Computed values

cubic perovskite LaAlO3 by r2SCAN -> centre of the most intense infrared absorption band 427 cm⁻¹, integrated intensity of the strongest infrared absorption band 2350 km/mol, total infrared intensity 4671 km/mol, maximum polar LO phonon wavenumber 741 cm⁻¹
NaC2O2 [No. 14] by r2SCAN -> Na RMS displacement per axis at 0 K 0.069 Å, C RMS displacement per axis at 0 K 0.058 Å, O RMS displacement per axis at 0 K 0.070 Å